Simulation summary

Q: What does r2SCAN give for Y4PtGa3 in Imm2?
A: The bulk modulus is 80 GPa.

Q: What does r2SCAN give for NaMgHgF5 (sodium magnesium mercury fluoride) in C2/c?
A: The calculated VBM–CBM gap is 3.17 eV.

Task: estimate the r2SCAN result for Ca3Cu4Si4 (calcium copper silicide) in Immm.
Answer: reflectance trough wavelength 690 nm and dip reflectance 36 %

Q: What does r2SCAN+rVV10 give for K5CuPoO2 in P4/mmm?
A: The density-of-states mass of conduction electrons is 1.2 m_e, the conduction band effective density of states Nc at room temperature is 3.1e+19 cm^-3, the splitting between the lowest and second-lowest conduction bands is 1.46 eV, the mh* is 5.3 m_e, the valence-band density-of-states effective mass is 8.2 m_e and the 300 K effective density of valence-band states NV is 5.9e+20 cm^-3.

Task: estimate the r2SCAN result for Sc2MnZn16 in R3m.
Answer: nearest-neighbour Zn–Zn distance 2.49 Å, minimum Mn–Zn interatomic distance 2.62 Å and minimum Sc–Zn interatomic distance 2.94 Å

Task: estimate the r2SCAN + spin-orbit coupling result for C6H16Cl4N4Pt in P2_1/c.
Answer: spin splitting ΔEVB 0.00 meV, spin-splitting parameter α of the valence band 0.00 eV Å, magnitude of the conduction-band spin splitting 0.00 meV and conduction band spin splitting parameter αc 0.00 eV Å

Task: estimate the r2SCAN result for Ca3PtIn5 intermetallic in P-62m.
Answer: Ca 3d projected DOS at the Fermi level (states/eV per Ca atom) 0.29, Pt 5d projected DOS at the Fermi level (states/eV per Pt atom) 0.13, In 5s projected DOS at the Fermi level (states/eV per In atom) 0.036 and In 5p projected DOS at the Fermi level (states/eV per In atom) 0.38

Task: estimate the r2SCAN result for HfGe2O6 in C2/c.
Answer: ΔE(VB1–VB2) 0.03 eV

Task: estimate the r2SCAN result for HoPS4 in I4_1/acd.
Answer: bulk modulus 46 GPa

Task: estimate the r2SCAN+U result for Rb2UBr6 (rubidium uranium bromide) in Fm-3m.
Answer: m(U) 1.96 μB

Q: What does r2SCAN+U give for SrLaFeTiO6 in F-43m?
A: The atomic volume is 12.1 Å³ per atom.

Task: estimate the r2SCAN result for Ca3Zn2In3 intermetallic in Cmcm.
Answer: calculated VBM–CBM gap 0.00 eV